Task: estimate the GGA-PBEsol result for ordered In0.2Al0.3Ga0.5N in Pm.
Answer: mean distance from Al to its 6 nearest neighbours 2.092 Å and mean distance from Ga to its 6 nearest neighbours 2.109 Å

Task: estimate the GGA-PBEsol result for ordered Sc0.5In0.125Al0.125Ga0.25N in P2/m.
Answer: mean distance from Al to its 6 nearest neighbours 2.135 Å and mean distance from Ga to its 6 nearest neighbours 2.191 Å

Q: What does GGA-PBE give for ScAl2InN4 in Cmmm?
A: The mean distance from Al to its 6 nearest neighbours is 2.197 Å.

Q: What does r²SCAN give for ordered Mg0.5Cd0.5AlInS4 in Imm2?
A: The mean distance from Al to its 6 nearest neighbours is 2.457 Å.

Task: estimate the GGA-PBEsol result for Sc3AlGa2N6 in C2/m.
Answer: mean distance from Al to its 6 nearest neighbours 2.132 Å and mean distance from Ga to its 6 nearest neighbours 2.196 Å